{"compound": "Mo(C6H6)(CO)3* on NH-precovered Mo(110), 9.1 NH nm⁻²", "system": "1.75 nm² cell", "method": "r2SCAN+rVV10//rev-vdW-DF2", "remark": "the same calculation in rev-vdW-DF2 missed its lab check on clean surfaces; the layer rearranges into a lower form than its reference; it may split as it lands", "adsorption energy relative to that on the clean surface (positive = destabilized) [eV]": 1.55}
{"compound": "adsorbed RuCl4 on Ru(0001) with preadsorbed B at 23.6 atoms/nm²", "system": "1.02 nm² cell", "method": "optB88-vdW//rev-vdW-DF2", "remark": "the same calculation in rev-vdW-DF2 missed its lab check on clean surfaces; the surface itself rearranges; a bond is so stretched that an adsorbate may be little more than its pieces; an adsorbed state may be short-lived; it may split as it lands; the layer has a lower arrangement that the search missed; the search may have missed a lower arrangement of the layer", "adsorption energy relative to that on the clean surface (positive = destabilized) [eV]": 1.60}
{"compound": "CH2 adsorbed at Rh(111) with 2.5 nm⁻² of pre-adsorbed Me-amd", "system": "1.57 nm² cell, Me-amd: N,N'-dimethylacetamidinate", "method": "r2SCAN+rVV10//rev-vdW-DF2", "remark": "the same calculation in rev-vdW-DF2 missed its lab check on clean surfaces; the slab's lower magnetic state isn't used; the clean surface's cell may differ in width", "adsorption energy relative to that on the clean surface (positive = destabilized) [eV]": 0.08}